Calculated properties

| crystal | symmetry | method | elastic Debye temperature θD [K] |
|---|---|---|---|
| SrMg4Ga2 | Cmmm | PBEsol | 331.6 |
| Rb2PdBr2ClI | Amm2 | r2SCAN | 131.6 |
| GaAl3As2Sb2 | Pm | PET-OMAD-S+D3(BJ) (machine-learned potential) | 300.2 |
| InGa2Al2As5 | Cm | PET-MAD-S 1.6 (machine-learned potential) | 312.8 |
| Ti2Co3Ir | R-3m | MACE-MPA-0 (machine-learned potential) | 399.4 |
| Rb2PdBr3I | Amm2 | PBEsol | 122.4 |
| AuAsTe4 | C2/m | PBEsol | 193.5 |
| MgPd2Zn | Immm | r2SCAN | 336.9 |